First-principles data

At the r²SCAN level, orthorhombic CaTi3Bi4 in Fmmm shows an average interband ε2 from 800 to 2500 nm of 26.9, a ⟨σ_abs⟩/V over the 700–1350 nm band for a small sphere in H₂O of 3.6 μm² per μm³ and a ⟨σ_abs⟩/V over the 400–700 nm band for a small sphere in H₂O of 14.2 μm² per μm³.

At the HSE level, monoclinic CaMoN3 in C2/m shows a phonon thermal conductivity along a at 300 K from the BTE with HSE06 force constants of 4.87 W/m·K, a b-axis lattice thermal conductivity at 300 K (HSE06, phonon BTE) of 9.60 W/m·K, a κL,c (300 K, BTE, HSE06) of 6.87 W/m·K, a HSE06 BTE mean free path Λ50 at 50% thermal conductivity accumulation at 300 K of 26.9 nm, a mean phonon thermal conductivity κph at 300 K for isotopically pure material (Boltzmann transport, HSE06) of 7.15 W/m·K and a fraction of the scattering of heat-carrying phonons arising from four-phonon (4ph) processes in an HSE06 Boltzmann transport calculation at 300 K of 8.0 %.

According to HSE, rhombohedral CaHg(CO3)2 in R-3 has a theoretical minimum vertical gap between the valence and conduction bands of 4.63 eV and a theoretical energy gap including spin-orbit interaction of 3.77 eV.

At the r²SCAN+U level, NaSr2UF8 in I4/mmm shows a ρ of 5.19 g/cm^3 and an E_hull (compound itself excluded from the hull) of 17 meV atom⁻¹.

At the r²SCAN+rVV10 level, monoclinic PbGeS3 in P21/c shows a ΔHf of -0.55 eV per atom.

At the HSE level, rhombohedral MgFe2PdO6 in R3 shows an atomic volume of 10.2 Å3/atom.

At the the free ion's multiplets level, Pr2Zn3Ge6 in Cmcm shows a 300 K effective moment of the f-block ion in the free-ion limit of 3.6 Bohr magnetons.

At the r²SCAN with independent particles and HSE06's gap, at long wavelengths level, tetragonal GaTiTaO6 in P42nm shows a Δn(ω→0) in the IPA of 0.129 and a long-wavelength refractive index (IPA) of 2.21.